Calculated properties

[r2SCAN+rVV10] BeNH (space group P4/nmm): electron band mass = 0.51 m_e
[r2SCAN+U+rVV10] BiCrO4 (space group P21/c): electron band mass = 6.50 m_e
[r2SCAN] LiRa2AmO6 (space group Fm-3m): electron band mass = 50.00 m_e
[r2SCAN] BaZnPuO5 (space group C2/c): electron band mass = 8.50 m_e
[r2SCAN+rVV10] Ca3PBr3 (space group P21/m): electron band mass = 0.55 m_e
[r2SCAN+rVV10] CaAg2GeSe4 (space group Pmn21): electron band mass = 0.21 m_e
[r2SCAN+rVV10] Rb2Pt3Te4 (space group Fmmm): electron band mass = 0.50 m_e
[r2SCAN+rVV10] KCeSe4 (space group P4/nbm): electron band mass = 1.10 m_e
[r2SCAN] CsZn4Sb3O12 (space group R3): electron band mass = 0.28 m_e
[r2SCAN] Mg2TeSe (space group P4/mmm): electron band mass = 0.27 m_e
[r2SCAN+U] SrLaMnTiO6 (space group P1): electron band mass = 1.30 m_e
[r2SCAN+rVV10] ZnGa2Te2Se2 (space group P1): electron band mass = 0.20 m_e
[r2SCAN] KGaMo2O8 (space group C2/c): electron band mass = 3.50 m_e
[r2SCAN+U] BiNi2SnO6 (space group R3): electron band mass = 0.69 m_e
[r2SCAN+rVV10] BaPrAlSe4 (space group P21/m): electron band mass = 0.58 m_e
[r2SCAN+U+rVV10] molysite (FeCl3) (space group R-3): electron band mass = 12.00 m_e